Computed values

formula, space group, case, functional, remark, result
zinc blende SiGe, -, "Mn replacing Si (Mn_Si), 1 in 16", r2SCAN+rVV10, -, net spin magnetisation per cell 3 μB; maximum atom-resolved spin moment 3.704 μB
indium aluminum phosphide InAl2P3, "P3m1, No. 156", "neutral Al antisite on the P site (Al_P) (next to 1 Al and 3 In), 24-atom cell", PBE+D3, doubtful, net spin magnetisation per cell 0.004 μB
2H-WSe2, -, "Ta replacing W (Ta_W), under +0.8% of biaxial strain in the (0001) plane, 25% Ta", MS2, doubtful, net spin magnetisation per cell 0.208 μB; maximum atom-resolved spin moment 0.104 μB
4H-CdI2, P63mc, "Te substituting for I (site 1 of 2), 1 in 16", PBE+D3, doubtful, net spin magnetisation per cell 1 μB
silver cadmium oxide Ag2CdO4, "I41/amd, No. 141", "neutral Ag vacancy (V_Ag), 28-atom cell", PBE, doubtful, net spin magnetisation per cell 2.999 μB
Mg2TiGeO6, "R3, No. 146", "neutral Mg vacancy (V_Mg) (site 2 of 2), 40-atom cell", optB86b-vdW, -, net spin magnetisation per cell 2 μB; maximum atom-resolved spin moment 0.297 μB
half-Heusler TiPtSn, "F-43m, No. 216", "Sc replacing Ti (Sc_Ti), 1 in 8", PBE, doubtful, net spin magnetisation per cell 0.388 μB; maximum atom-resolved spin moment 0.059 μB
cadmium zinc indium oxide CdZnIn4O8, "F-43m, No. 216", "N replacing O (N_O) (next to 3 In and 1 Zn), 12.5% N", WC, -, net spin magnetisation per cell 1 μB; maximum atom-resolved spin moment 0.581 μB